gaseous YH(tBu)2, name: bis(tert-butyl)hydridoyttrium by ωB97M-V//ωB97X-D3(BJ) => Y-centred 5s character of the orbital holding the additional electron in the structurally rearranged anion 34 %, Y-centred 4d character of the orbital holding the additional electron in the structurally rearranged anion 28 %, H-centred 1s character of the orbital holding the additional electron in the structurally rearranged anion 4 %, proportion of the rearranged anion's extra-electron orbital not accounted for by shells occupied in the isolated atoms 28 %, √⟨r²⟩ for the orbital holding the added electron in the rearranged anion 2.6 angstrom